compound & system & method & remark & result \\
\hline
dried amorphous SiO2, with strained, exposed Si and 1.4 free OH per nm² & C atom (bonded to 3 H and Si; one of 3 alike) of intact adsorbed trimethyl(pyrrolidino)silane, coverage 0.69 per nm² & r2SCAN on r2SCAN+rVV10 geometries & one small patch, and a learned potential made the glass; the surface is metastable, as it has a lower form & initial-state Bader charge of C (no core hole) -0.66 e; Bader charge of C with the core hole (hole charge included) -1.42 e; adsorbate Bader electron gain in the core-hole state (overstates charge transfer) 0.07; max–min spread in initial-state C 1s chemical shifts among like atoms 0.27 eV \\
Ru(0001) surface with a 1/4 ML p(2×2) oxygen adlayer in hcp hollow sites & C atom (bonded to 2 O and C) of intact adsorbed acetic acid, coverage 0.99 per nm² & r2SCAN on r2SCAN+rVV10 geometries & - & initial-state Bader charge of C (no core hole) 1.59 e; Bader charge of C with the core hole (hole charge included) 0.36 e; adsorbate Bader electron gain in the core-hole state (overstates charge transfer) 0.88 \\